Simulation summary

r2SCAN run on VFeSn (Cm) finished: magnetic moment = 0.00 μB/atom